## C₁₂H₈Cl₂CoN₄ in No. 43
HSE06 results
calculated bandgap: 3.3 eV

## SrCa₂VF₈ in No. 10
r2SCAN+U results
calculated bandgap: 2.6 eV